monoclinic ordered Cs₂Ga₀.₅Al₀.₅SbTe (C2, no. 5)
functional: DFT (r2SCAN)
calculated VBM–CBM gap: 1.36 eV

monoclinic Ga₃(SeO₄)₂F₅ (C2/c, no. 15)
functional: hybrid DFT (HSE06)
calculated VBM–CBM gap: 5.40 eV

trigonal ZnSi₃As₂ (P3̄m1, no. 164)
functional: TASK
calculated VBM–CBM gap: 0.07 eV

monoclinic GdAu₃O₆ (C2/c, no. 15)
functional: HSEsol
calculated VBM–CBM gap: 3.01 eV

rhombohedral Be₃TeO₆ (R3̄, no. 148)
functional: hybrid DFT (HSE06)
calculated VBM–CBM gap: 3.77 eV

rhombohedral CO₂ (R3̄m, no. 166)
functional: hybrid DFT (HSE06)
calculated VBM–CBM gap: 8.32 eV

triclinic ordered CaZr₀.₂₅Ti₀.₇₅SiO₅ (P1̄, no. 2)
functional: PBE0
calculated VBM–CBM gap: 5.68 eV

rhombohedral Ca₂Ni₉Ga₈ (R3̄m, no. 166)
functional: DFT (r2SCAN)
calculated VBM–CBM gap: 0.00 eV